cubic CaLa2O4 (space group Fd-3m, no. 227), on the lattice of CaY2O4 by DFT (PBEsol) → elastic constant C11 182.9 GPa, elastic constant C12 183.3 GPa, elastic constant C44 21.76 GPa
Cd2SSe (space group R3m) by rVV10 (remark: doubtful: the cell is unstable against strain in DFT) → elastic constant C11 88.99 GPa, elastic constant C12 53.09 GPa, elastic constant C13 40.49 GPa, elastic constant C33 128.9 GPa, elastic constant C44 -53.63 GPa